Au$_{15}$Sn$_{2}$Sr$_{2}$ in R-3m, #166
functional: DFT (r2SCAN)
electric field gradient (EFG) V$_{zz}$ at strontium nuclei: 3.76 ×10²¹ V/m²
quadrupole asymmetry parameter for strontium: 0.00
absolute value of the nuclear quadrupole coupling constant of strontium: 27.7 MHz
max. NQR freq. (Sr): 4.62 MHz
electric field gradient (EFG) V$_{zz}$ at tin nuclei: -20.3 ×10²¹ V/m²
quadrupole asymmetry parameter for tin: 0.00

Pd4Sn3 in I4/mmm
functional: DFT (r2SCAN)
plasma frequency: 5.65 eV
r.m.s. Fermi speed: 8.04 ×10⁵ m/s
ρ$_{0λ}$ product: 13.7 ×10⁻¹⁶ Ω m²
minimum plasma frequency: 3.45 eV
largest principal plasma frequency: 6.48 eV
best-axis ρλ: 10.8 ×10⁻¹⁶ Ω m²